formula  case  theory  remark  result
near-interface Si dangling bond backed by three O, SiO2 on Si0.75Ge0.25(110) strained to Si  4.3 Å into the amorphous SiO2 from interface 2, total charge 0, reaction: Si• + H2 → Si-H + H  LC-ωPBE  one path at one site in one model; the same calculation in HSE06 missed its lab check  apparent activation energy relative to the separated neutral dangling bond and gas-phase H2 0.65 eV; ΔE_rxn (separated reactants → separated products) 0.24 eV
a Ga dangling bond (backed by three N) near the interface of Si3N4 on the polar faces of Al0.25Ga0.75N  0.6 Å into the Al0.25Ga0.75N from interface 1, the metal face, (0001), of Al0.25Ga0.75N against Si3N4, total charge 0, reaction: Ga• + H2 → Ga-H + H  RPBE  one path at one site in one model; the released atom ends up bonded, not free; an end point may not be fully relaxed; more than one step, with one saddle converged; not checked against measurements  apparent activation energy relative to the separated neutral dangling bond and gas-phase H2 1.40 eV